Calculated properties

hybrid DFT (HSE06) run on Li1 Na1 Te1(001) surface (space group Pnma), 8.3-Å-thick slab finished: mean nearest-neighbor separation = 2.812 Å, z_max − z_min of the slab's atomic positions = 6.848 Å, minimum interatomic distance = 2.651 Å
r2SCAN+rVV10 run on Mn1 O8 Pt3 (space group R-3m), two-dimensional crystal, number of layers: 1 (remark: not the ground state) finished: mean nearest-neighbor separation = 1.963 Å, vertical distance between the top and bottom atoms = 1.952 Å, a-axis lattice constant = 6.087 Å
HSE06+D3 run on AlCl3 (space group R-3), sheet, 4 layers finished: mean nearest-neighbor separation = 2.319 Å, vertical distance between the top and bottom atoms = 20.77 Å, mean interlayer distance = 6.042 Å
DFT-PBEsol run on Cu1 P4, (010) thin film, ca. 7 Å thick, outermost phosphorus exchanged for arsenic finished: mean nearest-neighbor separation = 2.262 Å, vertical distance between the top and bottom atoms = 6.737 Å, nearest-neighbour distance from a substitution site to the rest of the slab = 2.319 Å
DFT (r2SCAN) run on Os1 Ru1 Te4(110) surface (space group P2/m), 12.8-Å-thick slab finished: mean nearest-neighbor separation = 2.583 Å, z_max − z_min of the slab's atomic positions = 10.96 Å, minimum interatomic distance = 2.502 Å
DFT (r2SCAN) run on B5As3Sb2 (space group C2), (100) surface, 15.7 Å film finished: mean nearest-neighbor separation = 2.040 Å, z_max − z_min of the slab's atomic positions = 15.20 Å, minimum interatomic distance = 1.595 Å
DFT-PBEsol run on Ba7 Ca1 Sr4, (10-10) thin film, ≈12-Å-thick layer with the outermost Ba substituted by Rb, indices in the ordered crystal's lattice basis finished: mean nearest-neighbor separation = 4.014 Å, vertical distance between the top and bottom atoms = 11.30 Å, nearest-neighbour distance from a substitution site to the rest of the slab = 4.141 Å
DFT (r2SCAN) run on Pt8 Sn1(001) surface (space group I4/mmm), 5.9-Å-thick slab finished: mean nearest-neighbor separation = 2.746 Å, z_max − z_min of the slab's atomic positions = 4.459 Å, minimum interatomic distance = 2.723 Å
DFT-PBEsol run on Co4 Ga5 Rh1(110) surface (space group P4/mmm), 8.2-Å-thick slab finished: mean nearest-neighbor separation = 2.429 Å, z_max − z_min of the slab's atomic positions = 6.489 Å, minimum interatomic distance = 2.367 Å
hybrid DFT (HSE06) run on Hg3 Se4 Sn1(110) surface (space group Pmn21), 11.4-Å-thick slab finished: mean nearest-neighbor separation = 2.621 Å, z_max − z_min of the slab's atomic positions = 11.05 Å, minimum interatomic distance = 2.562 Å
DFT (r2SCAN) run on Al1 La5 Zn4(110) surface (space group P4/mmm), 10.4-Å-thick slab finished: mean nearest-neighbor separation = 3.154 Å, z_max − z_min of the slab's atomic positions = 8.136 Å, minimum interatomic distance = 3.047 Å
DFT (r2SCAN) run on N4 Ti4 V1(001) surface (space group I4/m), 8.4-Å-thick slab finished: mean nearest-neighbor separation = 2.018 Å, z_max − z_min of the slab's atomic positions = 6.513 Å, minimum interatomic distance = 1.989 Å